Computed values

+2 charged peroxide defect (self-trapped holes) in amorphous InGaZnO4 with a low density of 5.24 g cm⁻³, on atoms within a few Å of an O site at the VBM, initially bonded to Ga (1.88 Å), Zn (1.94 Å) and In (2.01 Å); hybrid DFT (HSE06) (remark: a learned potential made the glass; not checked against measurements, and a related check on crystals missed; one site in one model); E_CBM - E(+2/0): 1.83 eV; E(+2/0) - E_VBM: 0.58 eV